First-principles data

We ran HSE on NaZrAsO5 (C2/c, #15) (remark: without LO-TO splitting) and found that its maximum zone-center phonon frequency (no LO-TO splitting) is 941 cm^-1.
When Hf2SiO (P63/mmc) is calculated with r²SCAN (remark: without LO-TO splitting), the maximum zone-center phonon frequency (no LO-TO splitting) is 458 cm^-1.
When Mg3Pd4Zn2 (P-3m1) is calculated with GGA-PBEsol (remark: without LO-TO splitting), the maximum zone-center phonon frequency (no LO-TO splitting) is 320 cm^-1.
When NaAg4Cl5 (I4/mmm) (+1.5% uniaxial strain along [001]) is calculated with r²SCAN (remark: without LO-TO splitting), the maximum zone-center phonon frequency (no LO-TO splitting) is 198 cm^-1.
We ran AM05 on the cesium sodium niobium selenide Cs2NaNbSe4 (I-42m, #121) (remark: without LO-TO splitting) and found that its maximum zone-center phonon frequency (no LO-TO splitting) is 311 cm^-1.
We ran r²SCAN on the indium aluminum nitride InAl2N3 (Cc, #9) (on the lattice of GaAl2N3) (remark: without LO-TO splitting) and found that its maximum zone-center phonon frequency (no LO-TO splitting) is 853 cm^-1.
We ran PET-MAD-S 1.6 (machine-learned potential) on PdIn intermetallic (Pnma, #62) (remark: without LO-TO splitting) and found that its maximum zone-center phonon frequency (no LO-TO splitting) is 186 cm^-1.
When PdPtAuCu2 (Cm) (at 10 GPa) is calculated with EAM (force field) (remark: without LO-TO splitting), the maximum zone-center phonon frequency (no LO-TO splitting) is 224 cm^-1.